(112̄0)-oriented NaY₃SiS₇ surface [P6₃], terminated by half a plane of Na₂Si₂S₂ over 2 S | r²SCAN | surface energy: 0.74 J/m2